Task: estimate the hybrid DFT (HSE06) result for interstitial N in α-quartz SiO2 (P3221) (net spin 1 μB at charge -2 and 0 μB at charge -3, in a metastable form at charge -2) (remark: one charge is never the lowest (negative U); an unsure charge correction; such energies were too low in their lab check).
Answer: vertical excitation energy from the defect level to the CBM, initial charge state -3 4.06 eV and vertical transition energy for radiative hole capture, initial charge state -3 3.77 eV

Q: What does r2SCAN+rVV10 give for Au at the Cd position in sphalerite-type CdTe?
A: The gold Bader net charge at a total defect charge of -1 is -0.24 e.

Q: What does DFT (r2SCAN) give for an O atom (bonded to 1 Ga and 3 Zn; 3.17 Å from the defect) at an O vacancy (charge 0; the missing O was bonded to 1 In and 2 Zn; nearest metals Zn at 1.7 Å, Zn at 1.7 Å, In at 2.5 Å, Ga at 3.6 Å and Zn at 3.6 Å) in amorphous InGaZnO4 quenched at 270 K/ps (remark: not checked against measurements; a learned potential made the glass; with the core hole its sign may differ)?
A: The O 1s BE shift (initial state only) vs. mean O BE of the defect-free film is 0.51 eV and the initial-state oxygen 1s core-electron binding energy minus that of the same atom without the defect is 0.19 eV.

Task: estimate the DFT-LDA result for single-layer GaSe capped with an antiparallel SnSe2 monolayer in the AbbA CbA arrangement (site order bottom to top, uppercase = anion, coherently strained layers) (remark: not checked against measurements).
Answer: VB edge position relative to E_vac on the upper side -5.815 eV and conduction band minimum relative to the top vacuum level -5.364 eV